DFT results

[SevenNet-l3i5 (machine-learned potential)] pentacopper silicide in #189: E_form = -0.06 eV atom⁻¹